Simulation summary

Q: What does r²SCAN+rVV10 give for Fddd TiGe2(111) on P42/n Nb3Si(100)?
A: The interface separation energy is 3.45 J/m2, the minimum atom–atom distance between film and substrate is 2.42 Å and the ΔΦ (TiGe2 relative to Nb3Si) is 0.85 eV.